{"formula": "K2In2B2P4O16(OH)2", "sg": "P-1", "xc": "r2SCAN", "static k value": 6.5}
{"formula": "LiHoO2", "sg": "P21/c", "xc": "r2SCAN", "static k value": 12.4}
{"formula": "F₆MgPdZn", "sg": "P3̄1c", "xc": "r²SCAN and HSE06", "static k value": 6.0}
{"formula": "NaBiF6", "sg": "R-3", "xc": "r2SCAN", "static k value": 4.2}
{"formula": "Ba₃S₂Se", "sg": "Immm", "xc": "r²SCAN and r²SCAN+rVV10", "static k value": 12.6}
{"formula": "MnWF6", "sg": "R-3", "xc": "r²SCAN+U and HSE06", "static k value": 6.1}
{"formula": "O₄SrTlV", "sg": "P2₁2₁2₁", "xc": "r2SCAN", "static k value": 16.3}
{"formula": "GeN₂OSi", "sg": "Cm", "xc": "r2SCAN", "static k value": 6.5}
{"formula": "Cu₂Ga₂SeTe₃", "sg": "C2", "xc": "r²SCAN and r²SCAN+rVV10", "static k value": 13.1}
{"formula": "Na₂S·5H₂O", "sg": "Cmcm", "xc": "r²SCAN and r²SCAN+rVV10", "static k value": 5.6}
{"formula": "CdIn4P4S", "sg": "R3m", "xc": "r²SCAN and r²SCAN+rVV10", "static k value": 11.9}
{"formula": "BiInS", "sg": "C2/m", "xc": "r²SCAN and r²SCAN+rVV10", "static k value": 13.8}
{"formula": "SnGeO3", "sg": "R-3", "xc": "r²SCAN and r²SCAN+rVV10", "static k value": 9.8}
{"formula": "Ag₂La₂O₂SeTe", "sg": "P4mm", "xc": "r2SCAN", "static k value": 20.8}
{"formula": "barium trimolybdate", "sg": "P2₁/c", "xc": "r2SCAN", "static k value": 22.0}
{"formula": "Cs2GeSe3", "sg": "C2/m", "xc": "r²SCAN and r²SCAN+rVV10", "static k value": 7.3}